| Crystal | Functional | Remark | Result |
|---|---|---|---|
| P-4m2 Ga2AsP(112) [zincblende (110)] on I4_1/amd TiO2(112), lattice match 2 | r2SCAN+rVV10 with HSE06 band edges | - | band offset VBM(Ga2AsP) − VBM(TiO2) 2.65 eV; band offset CBM(Ga2AsP) − CBM(TiO2) 0.820 eV |
| Ia-3 Lu2O3(100) on I4/mmm Na4OI2(001) | r2SCAN+rVV10 with HSE06 band edges | - | band offset VBM(Lu2O3) − VBM(Na4OI2) -1.50 eV; band offset CBM(Lu2O3) − CBM(Na4OI2) 0.492 eV |
| P4/nmm AgLaOS(001) on Fd-3m MgAl2O4(100) | r2SCAN+rVV10 with HSE06 band edges | - | band offset VBM(AgLaOS) − VBM(MgAl2O4) 2.32 eV; band offset CBM(AgLaOS) − CBM(MgAl2O4) -2.56 eV |
| Pnma PrScO3(001) on Pm-3m BaSnO3(110) | r2SCAN+rVV10 with HSE06 band edges | 4f levels left out | band offset VBM(PrScO3) − VBM(BaSnO3) 0.481 eV; band offset CBM(PrScO3) − CBM(BaSnO3) 3.96 eV |
| P6_3/mmc InGaO3(10-10) on R-3m RbTmS2(0001) | r2SCAN+rVV10 with HSE06 band edges | 4f levels left out | band offset VBM(InGaO3) − VBM(RbTmS2) -2.72 eV; band offset CBM(InGaO3) − CBM(RbTmS2) -2.61 eV |
| Pmc21 AlGaN2(010) [wurtzite (10-10)] on Ia-3 Sc2O3(100) | r2SCAN+rVV10 with HSE06 band edges | - | band offset VBM(AlGaN2) − VBM(Sc2O3) 1.03 eV; band offset CBM(AlGaN2) − CBM(Sc2O3) -0.264 eV |
| Fm-3m PbTe(100) on I4/mmm Ba2HfS4(001) | r2SCAN+rVV10 with HSE06 band edges | - | band offset VBM(PbTe) − VBM(Ba2HfS4) 1.17 eV; band offset CBM(PbTe) − CBM(Ba2HfS4) -0.0697 eV |
| Pca2_1 ZrO2(110) on F-43m InAs(110) | r2SCAN+rVV10 with HSE06 band edges | - | band offset VBM(ZrO2) − VBM(InAs) -3.44 eV; band offset CBM(ZrO2) − CBM(InAs) 1.77 eV |
| I4/mcm KN3(100) on I-42d CuInSe2(103) | r2SCAN+rVV10 with HSE06 band edges | - | band offset VBM(KN3) − VBM(CuInSe2) -1.77 eV; band offset CBM(KN3) − CBM(CuInSe2) 3.01 eV |
| R-3m NiBr2(0001) on Fm-3m BaF2(111) | r2SCAN+rVV10 with HSE06 band edges | - | band offset VBM(NiBr2) − VBM(BaF2) 1.78 eV; band offset CBM(NiBr2) − CBM(BaF2) -3.78 eV |
| I-42d CuBSe2(101) on F-43m GaN(110) | r2SCAN+rVV10 with HSE06 band edges | - | band offset VBM(CuBSe2) − VBM(GaN) 1.66 eV; band offset CBM(CuBSe2) − CBM(GaN) 0.998 eV |
| Fm-3m Ar(100) on F-43m GaAs(100) | r2SCAN+rVV10 with HSE06 band edges | - | band offset VBM(Ar) − VBM(GaAs) -6.18 eV; band offset CBM(Ar) − CBM(GaAs) 2.92 eV |
| Pnma BiCuS2(001) on F-43m ZnTe(100) | r2SCAN+rVV10 with HSE06 band edges | - | band offset VBM(BiCuS2) − VBM(ZnTe) -1.25 eV; band offset CBM(BiCuS2) − CBM(ZnTe) -2.08 eV |
| R3m InSe(0001) on P6_3/mmc MoSe2(0001) | r2SCAN+rVV10 with HSE06 band edges | - | band offset VBM(InSe) − VBM(MoSe2) -0.180 eV; band offset CBM(InSe) − CBM(MoSe2) -0.457 eV |
| Fm-3m RbI(100) on Ibam Ba2ZnSb2(010) | r2SCAN+rVV10 with HSE06 band edges | - | band offset VBM(RbI) − VBM(Ba2ZnSb2) -3.25 eV; band offset CBM(RbI) − CBM(Ba2ZnSb2) 0.744 eV |
| Fm-3m SrTe(100) on P4_2/mnm MgTa2O6(100) | r2SCAN+rVV10 with HSE06 band edges | - | band offset VBM(SrTe) − VBM(MgTa2O6) 3.31 eV; band offset CBM(SrTe) − CBM(MgTa2O6) 1.06 eV |
| R-3m RbLaS2(0001) on I-42d CuPN2(100), lattice match 3 | r2SCAN+rVV10 with HSE06 band edges | - | band offset VBM(RbLaS2) − VBM(CuPN2) 0.594 eV; band offset CBM(RbLaS2) − CBM(CuPN2) 0.734 eV |
| I4/mmm Sr3Ti2O7(001) on P4_2/mnm SnO2(100) | r2SCAN+rVV10 with HSE06 band edges | - | band offset VBM(Sr3Ti2O7) − VBM(SnO2) 2.64 eV; band offset CBM(Sr3Ti2O7) − CBM(SnO2) 3.24 eV |
| Pm-3m TlCl(100) on Fm-3m SrO(100) | r2SCAN+rVV10 with HSE06 band edges | - | band offset VBM(TlCl) − VBM(SrO) 0.313 eV; band offset CBM(TlCl) − CBM(SrO) -2.20 eV |
| R-3c GaBO3(10-11) on R-3c Al2O3(01-12) | r2SCAN+rVV10 with HSE06 band edges | - | band offset VBM(GaBO3) − VBM(Al2O3) -0.114 eV; band offset CBM(GaBO3) − CBM(Al2O3) -2.00 eV |
| R3m MoS2(0001) on R-3m B(10-11) | r2SCAN+rVV10 with HSE06 band edges | - | band offset VBM(MoS2) − VBM(B) -0.444 eV; band offset CBM(MoS2) − CBM(B) -1.09 eV |
| Fd-3m La2Hf2O7(110) on F-43m ScNiSb(110) | r2SCAN+rVV10 with HSE06 band edges | - | band offset VBM(La2Hf2O7) − VBM(ScNiSb) -3.90 eV; band offset CBM(La2Hf2O7) − CBM(ScNiSb) 1.64 eV |
| P21/c SrBiO3(010) on Pm-3m BaSnO3(110) | r2SCAN+rVV10 with HSE06 band edges | - | band offset VBM(SrBiO3) − VBM(BaSnO3) 1.68 eV; band offset CBM(SrBiO3) − CBM(BaSnO3) 0.190 eV |
| R-3m Ge4As2Te7(0001) on P63/mmc InSe(0001) | r2SCAN+rVV10 with HSE06 band edges | - | band offset VBM(Ge4As2Te7) − VBM(InSe) 1.24 eV |